{"formula": "chromium(II) bromide", "sg": "P42/mnm, #136", "case": "(001) surface plane, 9.4 Å film", "xc": "r2SCAN+rVV10", "net spin moment [μ_B/atom]": 1.33}
{"formula": "Al4As3Sb", "sg": "Cm", "case": "Ga substituting for Al (site 3 of 6), 1 in 24", "xc": "MACE-MPA-0+D3(BJ) (machine-learned potential)", "ΔE_sub [eV]": 0.20}
{"formula": "Sr6Te4SSe", "sg": "C2/m, #12", "xc": "DFT-HSE06", "excess enthalpy over a mechanical mixture of C2/m Sr6S5Se and C2/m Sr6Te5Se [meV/atom]": 23.82}
{"formula": "Mg2Pd2In3", "sg": "C2/m, #12", "xc": "DFT-PBEsol", "ΘD (elastic) [K]": 256.1}